With r2SCAN+rVV10, we obtain for Cu_2/TiN(100) (clean surface) (lowest heaped or upright form) a shortest Cu-Cu bond length in the cluster of 2.20 Å, a nearest-neighbor distance to a surface N atom of 1.86 Å, a Bader net charge on the supported cluster (positive = electron-deficient) of -0.17 e, a Hirshfeld net spin population N↑ − N↓ of the cluster of 0.0 μ_B and an E_adh, frozen free-cluster reference (positive = bound) of 2.30 eV.
Calculations on AlMe2Cl adsorbed on fluorinated bixbyite Y2O3(111), with 9.3 F per nm² (coverage 0.52 per nm², intact) with r2SCAN+rVV10 (remark: one of several forms of this termination) yield a shortest Cl-Y bond length between adsorbate and surface of 2.80 Å, a shortest Al-O bond length between adsorbate and surface of 1.80 Å, a maximum change in Al–Cl bond length upon adsorption of 0.150 Å and a maximum change in Al–C bond length upon adsorption of 0.030 Å.